Calculated properties

NaAuTe in P63/mmc, (11-20) surface, 9.4 Å film by PET-OMat-S (machine-learned potential) => surface energy γ 0.07 J/m^2